formula	functional	result
Ti substituting for S in free-standing monolayer 2H-MoS$_2$	r2SCAN+rVV10	most stable charge state for E$_F$ at midgap 0.00 e
Cl on Se's site beside Cl on Se's site in the same plane in free-standing monolayer 2H-WSe2	hybrid DFT (HSE06)	most stable charge state for E$_F$ at midgap 1 e; upper end of the range of stable charges 2 e; lower limit of the stable charge-state range -1 e
Cr interstitial inside the layer of free-standing monolayer 2H-WS$_2$	dielectric-dependent range-separated hybrid r2SCAN	most stable charge state for E$_F$ at midgap 0.00 e; upper end of the range of stable charges 1 e; lower limit of the stable charge-state range -1 e